| Formula | Symmetry | Theory | Bulk modulus B_0 [GPa] |
|---|---|---|---|
| WMoN2 | P3m1 | SevenNet-0 (machine-learned potential) | 283 |